Computed values

[PBE] K4Sb2O5 [Amm2, orthorhombic], uniaxial strain ε = -1.2% along [001]: distance from K to its farthest first-shell neighbor = 2.938 Å, ⟨ε_⊥⟩ = 0.215 %
[PBE] K4P3Br3 [Cm, monoclinic], under 1.5 GPa pressure: distance from K to its farthest first-shell neighbor = 3.821 Å, volumetric strain = -16.58 %
[r²SCAN] KBSi2O6 [P212121, orthorhombic]: distance from K to its farthest first-shell neighbor = 2.679 Å
[PBE] KScHf2O6 [Amm2], at 7.5 GPa: distance from K to its farthest first-shell neighbor = 3.564 Å, volumetric strain = -4.864 %
[PBEsol] potassium tetrasilicate (K2Si4O9) [P-1, triclinic], uniaxial strain ε = -1.6% along [100]: distance from K to its farthest first-shell neighbor = 3.076 Å, ⟨ε_⊥⟩ = 0.121 %
[PBEsol] KNa2Cl3 [Immm, orthorhombic]: distance from K to its farthest first-shell neighbor = 3.035 Å
[r²SCAN] KCu2TaSe4 [Ama2, orthorhombic]: distance from K to its farthest first-shell neighbor = 3.909 Å
[PBEsol] potassium tritelluride (K2Te3) [Pnma, orthorhombic], biaxial ε_∥ = +0.75%, (001) plane: distance from K to its farthest first-shell neighbor = 3.876 Å, out-of-plane strain normal to (001) = -0.715 %
[PBE] RbKDy2S4 [C2/m, monoclinic], biaxial ε_∥ = -2%, (001) plane: distance from K to its farthest first-shell neighbor = 3.260 Å, out-of-plane strain normal to (001) = 1.081 %
[PBE] K4NaCl5 [C2/m], +2% biaxial strain in the (001) plane: distance from K to its farthest first-shell neighbor = 3.240 Å, out-of-plane strain normal to (001) = -1.364 %
[PBEsol] K2TaVO6 [Amm2]: distance from K to its farthest first-shell neighbor = 2.852 Å
[PBE] KLaPt2Sb2 [Pmm2, orthorhombic], biaxial ε_∥ = -1.5%, (001) plane: distance from K to its farthest first-shell neighbor = 3.514 Å, out-of-plane strain normal to (001) = 1.383 %